Calculated properties

crystal; symmetry; case; functional; result
silver iron zirconium fluoride (AgFeZr2F11); C2/m; Sb dopant on a Zr site (Sb_Zr), 1 in 4; r2SCAN; "net spin moment of the cell 9 μB; largest spin moment on one atom 3.927 μB"
Hf3Ru2Ir; P4/mmm; -; PET-OMat-S (machine-learned potential); lowest optical phonon at the zone centre (negative if imaginary) 67.60 cm⁻¹
Cd6SSe3Te2; Pm; neutral antisite Se on the Te sublattice (Se_Te) (site 1 of 2), 24-atom cell; r2SCAN; "computed widest gap near the Fermi level 0.611 eV; computed gap between filled and empty levels 0.611 eV"
wurtzite gallium phosphide; -; Au dopant on a Ga site (Au_Ga), 1 in 18; r2SCAN; "lattice constant a 3.835 Å; lattice constant c 6.367 Å; mean distance from the doped site to its 4 nearest neighbours 2.401 Å; change in volume per atom 0.153 %"